C₁₆H₁₂N₈S₂ (space group P1̄, triclinic) by HSE06+D3 => calculated band gap 2.86 eV
Sr2CaMgCl8 (space group Pmmm) by hybrid DFT (HSE06) => calculated band gap 5.91 eV